amorphous HfO2 with 6.7 F per nm², Cl atom (bonded to Hf; one of 3 alike) of intact adsorbed HfCl4, coverage 0.84 per nm² / HSE06 ΔSCF on r2SCAN+rVV10 geometries (remark: its lab check passed, but had no case like this; one small patch, and a learned potential made the glass; the surface is metastable, as it has a lower form; a bond of the surface opens) / core-level Cl 2p3/2 binding energy (from the vacuum level of the adsorbate-free surface, calibrated to one measured line) 204.11 eV
Mo(110) surface with a 1/2 ML (2×1) oxygen overlayer in threefold sites, Cl atom (bonded to 3 Mo of the surface) of the adsorbed product of the step MoO2Cl2 → MoO2Cl* + Cl*, at a coverage of 0.89/nm² / r2SCAN ΔSCF on r2SCAN+rVV10 geometries (remark: its lab check passed, but had no case like this; the product may have lower forms) / core-level Cl 2p3/2 binding energy (from the Fermi level, calibrated to one measured line) 198.84 eV
clean a-Al2O3 slab, Cl atom (bonded to Al, and to Al of the surface; Cl-Al 2.28 Å, Cl-surface Al 2.29 Å) of intact adsorbed AlCl3, at a coverage of 0.90/nm² / PBEsol ΔSCF on r2SCAN+rVV10 geometries (remark: its lab check passed, but had no case like this; one small patch, and a learned potential made the glass; partly dissociated, with a bond stretched by over 18%; a bond of the surface opens) / core-level Cl 2p3/2 binding energy (from the vacuum level of the adsorbate-free surface, calibrated to one measured line) 205.91 eV
α-cristobalite SiO2 (101) with silanol number αOH = 4.9 nm⁻² (single silanols), Cl atom (in Cl3HMoO2; bonded to Mo) of the adsorbed product of the step O-MoCl4* + H2O2 → O-MoCl3(OOH)* + HCl (earlier: MoCl5 binds at O-H and loses Cl as HCl), at a coverage of 0.61/nm² / PBEsol ΔSCF on r2SCAN+rVV10 geometries (remark: its lab check passed, but had no case like this; the product may have lower forms) / core-level Cl 2p3/2 binding energy (from the vacuum level of the adsorbate-free surface, calibrated to one measured line) 204.88 eV
hydroxylated wurtzite ZnO(0001) (5.6 bridging OH/nm²), Cl atom (in ClF2; bonded to 2 F, and to O of the surface) of reacted ClF3 (split into ClF2 (on O and Zn) and F (on Zn)), at a coverage of 0.92/nm² / HSE06 ΔSCF on r2SCAN+rVV10 geometries (remark: its lab check passed, but had no case like this; the slab has an unscreened polarization field; the slab's own field lowers the top's lines by roughly 0.2 eV against the substrate's; other products may be lower; less sure, as electrons probably drifted into a level that the hole pulls down) / core-level Cl 2p3/2 binding energy (from the vacuum level of the adsorbate-free surface, calibrated to one measured line) 207.25 eV
bare (010)-oriented β-Ga2O3 surface, Cl atom (in Cl2Si; bonded to Si; one of 2 alike) of reacted SiCl4 (split into Cl2Si (on O) and 2 × Cl (on Ga)), at a coverage of 0.73/nm² / HSE06 ΔSCF on r2SCAN+rVV10 geometries (remark: its lab check passed, but had no case like this; the surface is metastable, as it has a lower form; other products may be lower) / core-level Cl 2p3/2 binding energy (from the vacuum level of the adsorbate-free surface, calibrated to one measured line) 205.61 eV